Simulation summary

| compound | symmetry | system | method | remark | surface energy per unit area [J/m^2] | measured |
|---|---|---|---|---|---|---|
| Cr₃Ir₂Au₂ (001) surface | I4/mmm | - | r2SCAN | - | 0.87 | - |
| MgGe₃O₇ (-143) surface | P-1 | - | r2SCAN | - | 1.12 | - |
| Nd₈O₉Se₃ (001) surface | C2/m | - | r2SCAN | - | 0.56 | - |
| RbLaIr₄Si₄ (001) surface | P4/mmm | - | r2SCAN | - | 0.40 | - |
| LuScTi₄Ni₈Pd₁₀ (101) surface | P4/mmm | without spin polarization | r2SCAN | - | 2.03 | - |
| Ti₁₆N₁₇ (301) surface | P-1 | - | r2SCAN+rVV10 | - | 1.80 | - |
| keatite (silicon(IV) oxide) | P4₃2₁2 | (111) slab | r2SCAN | may be polar | 2.05 | SiO2 (amorphous): mean surface energy = 0.259 J/m² (296 K, surface enthalpy, dried precipitated silica gel, heat of solution calorimetry) |
| TiGe (110) surface | Pnma | - | PBEsol | - | 1.60 | - |